Simulation summary

| Formula | Symmetry | Functional | Mean distance from Rb to its 9 nearest neighbours [Å] |
|---|---|---|---|
| orthorhombic ordered Cs0.5Rb0.5PbBr3 | Pmn21 | r²SCAN | 3.667 |